otherwise H-covered Ge(001)-2×1, reaction Ga(CH3)2* + H* → GaCH3* + CH4(g) (elimination from an adsorbed fragment; the group's CH3 leaves with the other site's H) at the two atoms of one dimer (Ge-Ga(CH3)2 and Ge-H), 2.56 nm² cell / ωB97M-V//r2SCAN+rVV10 with a CCSD(T) cluster correction (remark: not checked against measurements) / reaction energy including product desorption: 0.75 eV / ΔE$_{rxn}$ (adsorbed products, before desorption): 0.57 eV / desorption energy of the gas-phase product: 0.19 eV
H$_2$* → 2 H* on CHC-precovered Rh(111) (4.0 CHC/nm²), simulation cell of 1.01 nm² in the surface plane / rev-vdW-DF2 (remark: the surface itself rearranges) / d$_{TS}$(H–H) of the breaking bond: 1.03 Å / rigid-slab imaginary frequency at the first-order saddle point, given as a positive number: 406 cm⁻¹ / net Bader charge on the adsorbate in the activated complex: 0.00 e / ZPE correction to the forward barrier: -0.05 eV
elementary step cyclo[C(CHO)CHCHCHCH]* → cyclo[C(CO)CHCHCHCH]* + H* on the Ir(100) surface / optB88-vdW//rev-vdW-DF2 (remark: not checked against measurements) / reaction energy E$_{rxn}$, non-interacting separate adsorbates: -0.16 eV
model 2 of the SiO$_2$/Si(001) interface, interstitial H (charge +1; 0.3 Å into the Si from the interface; nearest its centre are H at 0.0 Å, Si at 1.7 Å and Si at 1.7 Å) in a stack / PBEsol on HSE06 geometries (remark: atoms' shifts narrowly missed their lab check; one small model of the interface) / defect-induced ΔE$_B$(Si 2p) (initial state, one atom 3.2 Å from the defect center, lower of 2 distinct values there): 0.28 eV / defect-induced initial-state Si 2p binding-energy shift for one atom 3.2 Å from the defect center (higher-valued of 2 site types at that distance): 0.51 eV / initial-state shift in the 2p binding energy of one silicon atom caused by the defect centered 3.4 Å away: 0.50 eV / initial-state shift in the 2p binding energy of one silicon atom caused by the defect centered 3.6 Å away: 0.45 eV / initial-state shift in the 1s binding energy of one oxygen atom caused by the defect centered 3.6 Å away: 0.55 eV / defect-induced initial-state Si 2p binding-energy shift averaged over 2 atoms 3.8 Å from the defect center: 0.39 eV
Ni2Al3 [P-3m1], Sb on Ni's site, rich limits set by the pure elements or spontaneous vacancies, ignoring other compounds / optB86b-vdW on r2SCAN geometries (remark: not checked against measurements; may not be converged with the cell's size) / Sb impurity formation energy in the Ni-rich limit, referenced to bulk Sb: 3.51 eV / Sb impurity formation energy in the Al-rich limit, referenced to bulk Sb: 1.97 eV
bare (0001)-oriented ruthenium surface, Si atom (bonded to 2 H and 2 N) of intact adsorbed SiH2(NEt2)2, coverage 0.63 × 10¹⁴ cm⁻² / r2SCAN ΔSCF on r2SCAN+rVV10 geometries (remark: not checked against measurements; at best metastable, as a reacted form is lower; a charge-transfer final state, so the main line may lie higher) / core-level Si 2p3/2 binding-energy shift (relative to Si bonded to 2 H and 2 N in gaseous SiH2(NEt2)2, after adding the adsorbate-free surface's work function): 0.07 eV / final-state (screening) part of the Si 2p3/2 shift (relative to Si bonded to 2 H and 2 N in gaseous SiH2(NEt2)2, after adding the adsorbate-free surface's work function): -1.61 eV
wurtzite GaN, Ga vacancy next to Ga-site Cd, total magnetization (μB): 2 for q = -2, 1 for q = -3 / r2SCAN (remark: the pair isn't bound at some charges) / ΔQ (-2/-3): 1.41 amu^½ Å / largest single-atom relaxation between charge states -2 and -3: 0.08 Å
hexagonal BN, N-on-B antisite next to B-site C, at the measured lattice, charge 0, spin 1/2, about C1 symmetry, nucleus: B with 3 N at 1.43 to 1.44 Å, 2.42 Å from the atom with the most spin, the lower in isotropic coupling's size of 2 such / HSE06 / boron-11 quadrupole coupling constant (QCC): 3.61 MHz / quadrupolar asymmetry parameter η$_Q$: 0.06 / Voronoi spin population of the atom: 0.013 electrons / integrated s spin density inside the atomic PAW sphere: 0.003 electrons / atomic p spin population ρ$_p$ (PAW sphere): 0.008 electrons